Calculated properties

[HSE06] tetragonal Y₂ScCu in P4mm (remark: without LO-TO splitting): highest zone-center phonon frequency = 196 cm-1
[HSE12s] orthorhombic PtGe₂ in Pnnm (remark: without LO-TO splitting): highest zone-center phonon frequency = 261 cm-1
[PET-OMAD-S (machine-learned potential)] Y2AgSi in Fm-3m (remark: without LO-TO splitting): highest zone-center phonon frequency = 229 cm-1
[PBEsol] W2AlC in P63/mmc (remark: without LO-TO splitting): highest zone-center phonon frequency = 702 cm-1
[r2SCAN] PtZnGe4N4 in P42/mcm (remark: without LO-TO splitting): highest zone-center phonon frequency = 1152 cm-1
[r2SCAN] monoclinic Y₂InCu₃O₆ in C2/m, external pressure of 12 GPa (remark: without LO-TO splitting): highest zone-center phonon frequency = 739 cm-1
[PBEsol] orthorhombic V₂Rh₃ in Immm, external pressure of 8 GPa (remark: without LO-TO splitting): highest zone-center phonon frequency = 275 cm-1
[PBEsol] tetragonal Li₂MgCdAs₂ in P-4m2 (remark: without LO-TO splitting): highest zone-center phonon frequency = 366 cm-1
[PBEsol] trigonal Y₃SeS₂ in P-3m1 (remark: without LO-TO splitting): highest zone-center phonon frequency = 301 cm-1
[r2SCAN] tetragonal Sc₈Zr₂ZnHg in I4/mmm, +2% [110] uniaxial strain (remark: without LO-TO splitting): highest zone-center phonon frequency = 220 cm-1
[PBEsol] Mo6PtRh in Pm-3 (remark: without LO-TO splitting): highest zone-center phonon frequency = 272 cm-1
[r2SCAN] monoclinic Lu₁₀PN in P2/m (remark: without LO-TO splitting): highest zone-center phonon frequency = 422 cm-1
[HSE06] orthorhombic K₂Na₂TiTe₄ in C222, biaxially strained by +2% in the (100) plane (remark: without LO-TO splitting): highest zone-center phonon frequency = 292 cm-1
[PBEsol] orthorhombic Ca₂RhCuGa in Imm2, external pressure of 1 GPa (remark: without LO-TO splitting): highest zone-center phonon frequency = 238 cm-1
[rVV10] Hf2TiSe4Te2 in P3m1, +2.25% shear strain between [11-20] and [0001] (remark: without LO-TO splitting): highest zone-center phonon frequency = 265 cm-1
[r2SCAN] orthorhombic B₄P₂AsSb in Amm2, external pressure of 5 GPa (remark: without LO-TO splitting): highest zone-center phonon frequency = 785 cm-1